formula	symmetry	system	theory	d<sub>min</sub>(Mo–Te), q = +2 [Å]	molybdenum displacement from the lattice site in the +2 charge state [Å]	d<sub>min</sub>(Mo–Te), q = +1 [Å]	molybdenum displacement from the lattice site in the +1 charge state [Å]	d<sub>min</sub>(Mo–Zn), q = -1 [Å]	molybdenum displacement from the lattice site in the -1 charge state [Å]
ZnTe	F-43m	Mo on Zn's site	DD-RSH-CAM	2.63	0.12	2.67	0.13	2.71	2.54